DFT results

At the rev-vdW-DF2 level, decomposition of adsorbed CFCO to adsorbed CF and adsorbed CO on the Ru(0001) surface shows a d_TS(C–C) of the breaking bond of 1.64 Å, a TS imaginary mode frequency with a frozen slab (absolute value) of 164 cm^-1, a net Bader charge on the adsorbate in the activated complex of -0.86 e and an E_ZPE(TS) − E_ZPE(IS) of -0.05 eV.